DFT results

Er2 Ir1 Os3 (P6₃/mmc, hexagonal) / DFT-r2SCAN / modulus of elasticity in shear: 71 GPa / E-modulus: 194 GPa